First-principles data

Q: What does r2SCAN meta-GGA give for antisite P on the In sublattice adjacent to antisite P on the In sublattice in cubic indium phosphide (F-43m) (charge -2, C1 symmetry, local vibrational mode: the highest of 10 found about its light atoms, shared by the defect's P and P) (remark: further local modes may be missing)?
A: The fractional contribution of one of the defect's two phosphorus atoms to the kinetic energy of the mode is 0.52, the fraction of the mode's kinetic energy on the other of the two defect P atoms is 0.34, the fraction of the mode's kinetic energy on one P atom 2.17 Å from the defect P atom is 0.12 and the displacement angle θ relative to ⟨111⟩ (one P of the two in the defect) is 15 deg.

Task: estimate the r2SCAN meta-GGA result for C on Al's site next to La on Al's site in alpha-Al2O3 (R-3c) (charge -1, C1 symmetry, local vibrational mode: the 2nd highest of 2, an asymmetric O-C-O stretch).
Answer: fraction of the mode's kinetic energy localized on the defect's C atom 0.54, squared amplitude of the normalised mass-weighted eigenvector on one O atom at a distance of 1.35 Å from the defect C 0.17, squared amplitude of the normalised mass-weighted eigenvector on one O atom at a distance of 1.36 Å from the defect C 0.12 and inclination to the c axis of the motion of the carbon atom in the defect 89 deg

Task: estimate the r2SCAN meta-GGA result for a Si atom occupying a Ga lattice site adjacent to a Cd atom occupying a Ga lattice site in wurtzite gallium nitride (charge 0, C1 symmetry, local vibrational mode: the 6th highest of 10 found about its light atoms, mostly of atoms other than the defect's Si, in a phonon gap) (remark: the defect has a further local mode, which wasn't calculated).
Answer: normalized kinetic energy distribution (KED) weight of the N atom contributing 4th most to the mode out of 4 nearby 0.06

Task: estimate the r2SCAN meta-GGA result for a Si atom occupying an As lattice site adjacent to a N atom occupying an As lattice site in zinc blende gallium arsenide (F-43m) (charge -1, Cs symmetry, local vibrational mode: the 4th highest of 6).
Answer: fraction of the mode's kinetic energy localized on the defect's Si atom 0.79, greater of the fractional contributions to the mode kinetic energy from the 2 Ga neighbours 2.37 Å away from the Si of the defect 0.10, fraction of the mode's kinetic energy on a Ga atom 2.37 Å from the defect's Si atom (smaller fraction of 2 such atoms) 0.10 and angular deviation from ⟨110⟩ of the motion of the silicon atom in the defect 0 deg

Task: estimate the r2SCAN meta-GGA result for a Si atom occupying a Sn lattice site in rutile tin dioxide (charge 0, D2h symmetry, local vibrational mode: the 3rd highest of 3, in a phonon gap) (remark: may lie within the host's longitudinal optical band).
Answer: fraction of the mode's kinetic energy on one O atom 1.85 Å from the defect Si (4th largest among 4 such O atoms) 0.04 and inclination to the c axis of the motion of the silicon atom in the defect 89 deg

Q: What does r2SCAN meta-GGA give for As on C's site next to interstitial C in C (Fd-3m) (charge -1, Cs symmetry, local vibrational mode: the 5th highest of 5 found about its light atoms, mostly of atoms other than the defect's C) (remark: the defect has a further local mode, which wasn't calculated)?
A: The kinetic-energy fraction of the mode carried by the higher-contributing of 2 C atoms 1.38 Å from the defect's C is 0.24, the fraction of the mode's kinetic energy on one C atom 1.33 Å from the defect C atom is 0.16, the mode KE fraction on a C neighbor at 1.38 Å from the defect C (lower value of 2 such neighbors) is 0.11, the modal KE fraction (nearby C, maximum of 3 values) is 0.09, the fractional contribution of a nearby carbon atom to the kinetic energy of the mode (2nd highest of 3 such contributions) is 0.06 and the fraction of the mode's kinetic energy localized on the defect's C atom is 0.03.

Q: What does r2SCAN meta-GGA give for a H interstitial adjacent to an Al atom occupying a La lattice site in hexagonal lanthana (P-3m1) (charge +1, C1 but nearly Cs symmetry, local vibrational mode: the highest of 7, mainly a stretch of O-H)?
A: The fraction of the mode's kinetic energy localized on the defect's H atom is 0.94, the squared amplitude of the normalised mass-weighted eigenvector on one O atom at a distance of 0.97 Å from the defect H is 0.06 and the inclination to the c axis of the motion of the hydrogen atom in the defect is 46 deg.

Q: What does r2SCAN meta-GGA give for C on Ge's site next to interstitial F in diamond-cubic Ge (Fd-3m) (at the measured lattice, charge +1, Cs symmetry, local vibrational mode: the 4th highest of 4)?
A: The fraction of the mode's kinetic energy localized on the defect's C atom is 0.94, the greater of the fractional contributions to the mode kinetic energy from the 2 Ge neighbours 2.13 Å away from the C of the defect is 0.02, the fraction of the mode's kinetic energy on a Ge atom 2.13 Å from the defect's C atom (smaller fraction of 2 such atoms) is 0.02 and the angular deviation from ⟨110⟩ of the motion of the carbon atom in the defect is 0 deg.

Q: What does r2SCAN meta-GGA give for Mg on Ga's site next to O on P's site in zinc-blende GaP (F-43m) (charge -2, Cs symmetry, local vibrational mode: the 4th highest of 4, in a phonon gap)?
A: The fraction of the mode's kinetic energy localized on the defect's Mg atom is 0.15, the greater of the fractional contributions to the mode kinetic energy from the 2 P neighbours 2.59 Å away from the Mg of the defect is 0.13, the fraction of the mode's kinetic energy on a P atom 2.59 Å from the defect's Mg atom (smaller fraction of 2 such atoms) is 0.13, the greater of the fractional contributions to the mode kinetic energy from the 2 Ga neighbours 1.91 Å away from the O of the defect is 0.09, the fraction of the mode's kinetic energy on a Ga atom 1.91 Å from the defect's O atom (smaller fraction of 2 such atoms) is 0.09 and the fraction of the mode's kinetic energy localized on the defect's O atom is 0.04.

Q: What does r2SCAN meta-GGA give for a Na atom occupying a Mg lattice site adjacent to a B atom occupying a Mg lattice site in rock salt magnesium oxide (charge -1, Cs symmetry, local vibrational mode: the 2nd highest of 3)?
A: The fraction of the mode's kinetic energy localized on the defect's B atom is 0.64, the kinetic energy distribution (KED) fraction for the more strongly contributing of 2 O atoms located 1.53 Å from the defect B is 0.11, the KE(O)/KE(mode) for O at 1.53 Å from defect B (lower ratio of 2 such atoms) is 0.11, the squared amplitude of the normalised mass-weighted eigenvector on one O atom at a distance of 1.60 Å from the defect B is 0.02 and the angular deviation from ⟨110⟩ of the motion of the boron atom in the defect is 6 deg.

Task: estimate the r2SCAN meta-GGA result for a Si atom occupying an In lattice site adjacent to a N atom occupying an O lattice site in cubic indium(III) oxide (charge +4, C1 symmetry, local vibrational mode: the 3rd highest of 6 found about its light atoms) (remark: the defect has a further local mode, which wasn't calculated).
Answer: squared amplitude of the normalised mass-weighted eigenvector on one O atom at a distance of 1.64 Å from the defect Si 0.42, fraction of the mode's kinetic energy localized on the defect's Si atom 0.35, squared amplitude of the normalised mass-weighted eigenvector on one O atom at a distance of 1.65 Å from the defect Si 0.10, squared amplitude of the normalised mass-weighted eigenvector on one O atom at a distance of 1.61 Å from the defect Si 0.09 and angular deviation from ⟨111⟩ of the motion of the silicon atom in the defect 24 deg

Task: estimate the r2SCAN meta-GGA result for a Si atom occupying a Ge lattice site adjacent to an Al atom occupying a Ge lattice site in hexagonal germania (charge -1, C1 symmetry, local vibrational mode: the 10th highest of 11, in a phonon gap).
Answer: kinetic energy distribution (KED) fraction for the most strongly contributing of 3 O atoms located 1.64 Å from the defect Si 0.24, fraction of the mode's kinetic energy on an O atom 1.64 Å from the defect's Si (2nd largest fraction among 3 such atoms) 0.23, squared amplitude of the normalised mass-weighted eigenvector on one O atom at a distance of 1.59 Å from the defect Si 0.13, fraction of the mode's kinetic energy localized on the defect's Si atom 0.13, fractional contribution of a nearby germanium atom to the kinetic energy of the mode (greater of 2 such contributions) 0.03 and fraction of the mode's kinetic energy on an O atom 1.64 Å from the defect's Si (3rd largest fraction among 3 such atoms) 0.03

Task: estimate the r2SCAN meta-GGA result for a Si atom occupying an Al lattice site adjacent to a Mg atom occupying an Al lattice site in rhombohedral LAO (R-3c) (charge 0, C1 symmetry, local vibrational mode: the only one, mostly of atoms other than the defect's Si) (remark: may lie within the host's longitudinal optical band).
Answer: squared amplitude of the normalised mass-weighted eigenvector on one O atom at a distance of 1.75 Å from the defect Si 0.22, modal KE fraction (nearby O, maximum of 4 values) 0.09, fractional contribution of a nearby oxygen atom to the kinetic energy of the mode (2nd highest of 4 such contributions) 0.08, modal KE fraction (nearby O, 3rd highest value of 4) 0.08, fraction of the mode's kinetic energy localized on the defect's Si atom 0.07 and normalized kinetic energy distribution (KED) weight of the O atom contributing 4th most to the mode out of 4 nearby 0.07

Task: estimate the r2SCAN meta-GGA result for an O atom occupying a Se lattice site adjacent to an O atom occupying a Se lattice site in 2H-tungsten diselenide (P6_3/mmc) (2H polytype, at the measured lattice, charge 0, D3h symmetry, local vibrational mode: the 3rd highest of 4, shared by the defect's O and O, 2-fold degenerate).
Answer: fraction of the mode's kinetic energy on the other of the two defect O atoms 0.47, fractional contribution of one of the defect's two oxygen atoms to the kinetic energy of the mode 0.46, fraction of the mode's kinetic energy on a W atom 2.07 Å from the defect's O atom (largest fraction among 3 such atoms) 0.02, mode KE fraction on one W at 2.07 Å from defect O (2nd highest of 3 values) 0.02 and 3rd largest fractional contribution to the mode kinetic energy among the 3 W neighbors 2.07 Å away from the O of the defect 0.02

Q: What does r2SCAN meta-GGA give for a Si atom occupying a Ga lattice site adjacent to a Li atom occupying a Ga lattice site in β-gallium(III) oxide (C2/m) (charge 0, at a 4-fold site of Ga, C1 symmetry, local vibrational mode: the highest of 3, mainly a stretch of O-Si)?
A: The squared amplitude of the normalised mass-weighted eigenvector on one O atom at a distance of 1.60 Å from the defect Si is 0.59 and the fraction of the mode's kinetic energy localized on the defect's Si atom is 0.38.

Q: What does r2SCAN meta-GGA give for a H interstitial adjacent to an Al atom occupying a Si lattice site in 3C-silicon carbide (3C polytype, charge 0, Cs symmetry, local vibrational mode: the 3rd highest of 3, a bend or wag of H across its bond to C, in a phonon gap)?
A: The fraction of the mode's kinetic energy localized on the defect's H atom is 0.55, the fractional contribution to the mode kinetic energy from a C neighbour 1.10 Å away from the H of the defect is 0.03 and the angular deviation from ⟨110⟩ of the motion of the hydrogen atom in the defect is 0 deg.

Q: What does r2SCAN meta-GGA give for a Cu atom occupying a Zn lattice site adjacent to an Al atom occupying a Zn lattice site in wurtzite zinc oxide (P6_3mc) (charge +1, Cs symmetry, local vibrational mode: the 3rd highest of 7, mainly a stretch of O-Al)?
A: The fraction of the mode's kinetic energy localized on the defect's Al atom is 0.38, the squared amplitude of the normalised mass-weighted eigenvector on one O atom at a distance of 1.80 Å from the defect Al is 0.33, the kinetic energy distribution (KED) fraction for the more strongly contributing of 2 O atoms located 1.79 Å from the defect Al is 0.13, the KE(O)/KE(mode) for O at 1.79 Å from defect Al (lower ratio of 2 such atoms) is 0.09 and the inclination to the c axis of the motion of the aluminum atom in the defect is 89 deg.

Task: estimate the r2SCAN meta-GGA result for a H interstitial adjacent to a Li atom occupying a Zn lattice site in zinc blende ZnSe (F-43m) (charge 0, C3v symmetry, local vibrational mode: the 2nd highest of 3, 2-fold degenerate) (remark: the cell may be too small).
Answer: fraction of the mode's kinetic energy localized on the defect's Li atom 0.85 and fraction of the mode's kinetic energy localized on the defect's H atom 0.10

Task: estimate the r2SCAN meta-GGA result for the N self-interstitial adjacent to the N self-interstitial in wurtzite aluminum nitride (P6_3mc) (charge +1, C1 symmetry, local vibrational mode: the highest of 3, shared by the defect's N and N).
Answer: fraction of the mode's kinetic energy on the other of the two defect N atoms 0.52, fractional contribution of one of the defect's two nitrogen atoms to the kinetic energy of the mode 0.35, mode kinetic energy fraction on N at 1.40 Å from the defect's N 0.06, mode kinetic energy fraction on N at 1.41 Å from the defect's N 0.05 and angle of the mode eigenvector to the crystallographic c axis at the second of the defect's two nitrogen atoms 52 deg

Q: What does r2SCAN meta-GGA give for Cl on Te's site next to P on Te's site in zinc-blende CdTe (F-43m) (charge 0, Cs symmetry, local vibrational mode: the 4th highest of 4, mostly of atoms other than the defect's P and Cl) (remark: may lie within the host's longitudinal optical band)?
A: The fractional contribution to the mode kinetic energy from a Cd neighbour 2.47 Å away from the P of the defect is 0.15, the greater of the fractional contributions to the mode kinetic energy from the 2 Cd neighbours 2.51 Å away from the P of the defect is 0.11, the fraction of the mode's kinetic energy on a Cd atom 2.51 Å from the defect's P atom (smaller fraction of 2 such atoms) is 0.11, the fractional contribution to the mode kinetic energy from a Cd neighbour 2.53 Å away from the P of the defect is 0.09, the fractional contribution of a nearby tellurium atom to the kinetic energy of the mode (greater of 2 such contributions) is 0.07 and the squared amplitude of the normalized mass-weighted eigenvector on a nearby Te atom (smaller value of 2 such atoms) is 0.07.

Task: estimate the r2SCAN meta-GGA result for a Zr atom occupying a Hf lattice site adjacent to a C atom occupying an O lattice site in ferroelectric orthorhombic hafnia (charge -2, at a 4-fold site of O, C1 symmetry, local vibrational mode: the only one).
Answer: fraction of the mode's kinetic energy localized on the defect's C atom 0.81

Task: estimate the r2SCAN meta-GGA result for a Te atom occupying an As lattice site adjacent to a C atom occupying an As lattice site in B3 aluminum arsenide (charge 0, Cs symmetry, local vibrational mode: the 13th highest of 13 found about its light atoms, mostly of atoms other than the defect's C, in a phonon gap) (remark: further local modes may be missing).
Answer: squared amplitude of the normalised mass-weighted eigenvector on one Al atom at a distance of 2.00 Å from the defect C 0.53, squared amplitude of the normalised mass-weighted eigenvector on one Al atom at a distance of 2.03 Å from the defect C 0.08, mode KE fraction on one nearby Te 0.06 and fraction of the mode's kinetic energy localized on the defect's C atom 0.05

Q: What does r2SCAN meta-GGA give for antisite Si on the N sublattice adjacent to a Ge atom occupying a Si lattice site in β-silicon nitride (P6_3/m) (charge +2, Cs symmetry, local vibrational mode: the 3rd highest of 3, mostly of atoms other than the defect's Si, in a phonon gap) (remark: may lie within the host's longitudinal optical band)?
A: The squared amplitude of the normalised mass-weighted eigenvector on one N atom at a distance of 1.86 Å from the defect Si is 0.59, the fraction of the mode's kinetic energy on one Si atom 2.46 Å from the defect Si atom is 0.04, the squared amplitude of the normalised mass-weighted eigenvector on one N atom at a distance of 1.67 Å from the defect Si is 0.04, the kinetic energy distribution (KED) fraction for the more strongly contributing of 2 N atoms located 1.72 Å from the defect Si is 0.03, the KE(N)/KE(mode) for N at 1.72 Å from defect Si (lower ratio of 2 such atoms) is 0.02 and the fraction of the mode's kinetic energy localized on the defect's Si atom is 0.02.

Q: What does r2SCAN meta-GGA give for interstitial H next to interstitial O in cubic Y2O3 (Ia-3) (charge -1, C1 symmetry, local vibrational mode: the 2nd highest of 5, a bend or wag of H across its bond to O)?
A: The fraction of the mode's kinetic energy localized on the defect's H atom is 0.99 and the angular deviation from ⟨110⟩ of the motion of the hydrogen atom in the defect is 7 deg.